First-principles data

hybrid DFT (HSE06) predicts that monoclinic YAl<sub>7</sub>C<sub>32</sub>N<sub>16</sub>H<sub>32</sub>Br<sub>24</sub> in No. 5 has a computed energy gap of 3.52 eV.

hybrid DFT (HSE06) gives LuTaO4 in P2/c a heat of formation of -3.35 eV atom⁻¹.

DFT (r2SCAN) predicts that a fluorine interstitial (F<sub>i</sub>) in monoclinic HfZr<sub>4</sub>N in No. 15 has a F binding energy (one added atom) of 4.34 eV, a volume change on inserting one F atom of 3.7 Å³ and a ΔM<sub>tot</sub> of the cell on adding one F atom of 0.00 μ_B.

r²SCAN+rVV10 gives tetragonal FeRh<sub>5</sub>Ga<sub>4</sub> in No. 123 an atomic volume of 13.3 Å^3/atom.

GW (G0W0@r²SCAN) gives orthorhombic SiSe2 in Ibam (start: r²SCAN) a computed energy gap of 3.19 eV. Experimentally, SiSe2 (phase not stated) has a band gap of 2.4 eV.

DFT (r2SCAN) predicts that Ti2MoZn in Fm-3m has a theoretical density of 6.89 g/cm3, a decomposition energy (negative if stable) of 37 meV atom⁻¹, a cohesive energy E<sub>c</sub> of 4.29 eV atom⁻¹ and a Fermi-level density of states of 1.01 per eV per atom.

DFT (r2SCAN) gives tetragonal Zr<sub>3</sub>Se in No. 86 a degree of elongation of the equilibrium particle shape of 1, a flatness of the equilibrium crystal shape of 1.04, a percentage area of the main crystallographic form in the equilibrium habit of 27 %, a mean surface energy of the equilibrium morphology of 1.49 J m-2, an energy of formation for a particle 5 nanometres in size of -0.549 eV atom⁻¹ and a sphericity of the equilibrium crystal shape of 0.96.

r²SCAN+rVV10 gives tetragonal PtSe in No. 131 (remark: with spin-orbit coupling) a decomposition energy (negative if stable) of 64 meV atom⁻¹.

r²SCAN+rVV10 predicts that tetragonal CdBe<sub>4</sub>Te<sub>5</sub> in No. 82 has an atomic volume of 24.4 Å^3/atom.

DFT (r2SCAN) gives NbPd6Zn in P4/mmm a heat of formation of -0.45 eV atom⁻¹.

DFT (r2SCAN) predicts that tetragonal CaNi<sub>4</sub>Sn<sub>2</sub> in No. 140 has a theoretical density of 7.48 g/cm3, a decomposition energy (negative if stable) of -20 meV atom⁻¹, a cohesive energy E<sub>c</sub> of 4.18 eV atom⁻¹ and a Fermi-level density of states of 0.57 per eV per atom.

DFT (r2SCAN) gives monoclinic MgZr<sub>4</sub>O<sub>9</sub> in No. 12 a magnetic moment per atom of 0.00 Bohr magnetons per atom.

DFT (r2SCAN) predicts that GdScO2 in R-3m has a heat of formation of -3.09 eV atom⁻¹.

DFT (r2SCAN) predicts that tetragonal ZrIn<sub>3</sub> in No. 139 has a theoretical density of 8.08 g/cm3, a decomposition energy (negative if stable) of -7 meV atom⁻¹, a cohesive energy E<sub>c</sub> of 3.56 eV atom⁻¹ and a Fermi-level density of states of 0.32 per eV per atom.

DFT (r2SCAN) gives cubic ordered Mg<sub>0.75</sub>Zn<sub>0.25</sub>Au in No. 229 a heat of formation of -0.51 eV atom⁻¹.

a hydrogen-like model (on r²SCAN+rVV10's band mass) gives chlorine on the sulfur site (Cl<sub>S</sub>) in tetragonal Bi<sub>3</sub>O<sub>2</sub>S<sub>3</sub> in No. 139 (remark: a hydrogen-like estimate) a donor ionisation energy (E<sub>C</sub> − E<sub>D</sub>) of 0.00 eV and an ionization energy of the deepest defect level, measured from the nearer band edge of 0.00 eV.